Simulation summary

compound & symmetry & functional & result & experimental value \\
\hline
double perovskite Sr2SmNbO6 & - & r2SCAN & calculated density 5.88 g/cm^3; energy above the convex hull of competing phases -10 meV atom⁻¹ & - \\
TiTaMo & C2/m, monoclinic & r2SCAN & calculated density 10.76 g/cm^3; energy above the convex hull of competing phases 7 meV atom⁻¹; cohesive energy per atom 6.22 eV per atom; total density of states (TDOS) at EF 0.91 per eV per atom & - \\
Hf5RhSb2 & I4/mcm, tetragonal & r2SCAN & calculated density 12.40 g/cm^3; energy above the convex hull of competing phases 57 meV atom⁻¹; cohesive energy per atom 5.94 eV per atom; total density of states (TDOS) at EF 0.93 per eV per atom & - \\
Ba2CeO4 & Pbam, orthorhombic & r2SCAN & calculated density 6.12 g/cm^3; energy above the convex hull of competing phases -11 meV atom⁻¹; cohesive energy per atom 6.02 eV per atom & - \\
ordered Hg0.25Zn0.75S & P-43m, cubic & r²SCAN+rVV10 & calculated density 5.25 g/cm^3; energy above the convex hull of competing phases 27 meV atom⁻¹; cohesive energy per atom 3.01 eV per atom & - \\
Bi2S3 & R-3m, rhombohedral & r²SCAN+rVV10 & calculated density 6.52 g/cm^3; energy above the convex hull of competing phases 33 meV atom⁻¹; cohesive energy per atom 3.29 eV per atom & Bi2S3 (Pnma): cohesive energy = 2.89 eV per atom (heats of formation); Bi2S3 (bismuthinite, Pnma): density = 6.808 g/cm³ (299 K, X-ray cell volume) \\
Cu2TiS4 & Imma, orthorhombic & r2SCAN & calculated density 4.05 g/cm^3; energy above the convex hull of competing phases 46 meV atom⁻¹; cohesive energy per atom 4.23 eV per atom; total density of states (TDOS) at EF 0.18 per eV per atom & - \\
Ni15CuSi24 & P3m1, trigonal & r2SCAN & calculated density 5.21 g/cm^3; energy above the convex hull of competing phases 27 meV atom⁻¹; cohesive energy per atom 5.00 eV per atom; total density of states (TDOS) at EF 0.25 per eV per atom & - \\
Na3Ti8O16 & Pm, monoclinic & r2SCAN & calculated density 4.06 g/cm^3; energy above the convex hull of competing phases 21 meV atom⁻¹; cohesive energy per atom 6.27 eV per atom; total density of states (TDOS) at EF 0.26 per eV per atom & - \\
Tb16PdP15 & Im-3m, cubic & r2SCAN & calculated density 6.98 g/cm^3; energy above the convex hull of competing phases 21 meV atom⁻¹; total density of states (TDOS) at EF 0.18 per eV per atom & - \\
Bi2AsTe & R-3m, rhombohedral & r²SCAN+rVV10 & calculated density 8.73 g/cm^3; energy above the convex hull of competing phases 96 meV atom⁻¹; cohesive energy per atom 2.71 eV per atom; total density of states (TDOS) at EF 0.51 per eV per atom & - \\
ordered CdTe0.2Se0.8 & I-4, tetragonal & r²SCAN+rVV10 & calculated density 5.65 g/cm^3; energy above the convex hull of competing phases 5 meV atom⁻¹; cohesive energy per atom 2.68 eV per atom & - \\
Mg2As2O7 & C2, monoclinic & r²SCAN+U & calculated density 3.97 g/cm^3 & Mg2As2O7 (thortveitite type, C2/m): density = 3.982 g/cm³ (directly measured density) \\
Ni8P3 & R-3c, rhombohedral & r2SCAN & calculated density 8.09 g/cm^3; energy above the convex hull of competing phases 2 meV atom⁻¹; cohesive energy per atom 4.77 eV per atom; total density of states (TDOS) at EF 0.37 per eV per atom & - \\
HfNb2Tc & Immm, orthorhombic & r2SCAN & calculated density 10.85 g/cm^3; energy above the convex hull of competing phases 5 meV atom⁻¹; cohesive energy per atom 6.66 eV per atom; total density of states (TDOS) at EF 0.65 per eV per atom & - \\
NaSc(SO4)2 & C2/m, monoclinic & r²SCAN+rVV10 & calculated density 2.84 g/cm^3; energy above the convex hull of competing phases -7 meV atom⁻¹; cohesive energy per atom 5.07 eV per atom & - \\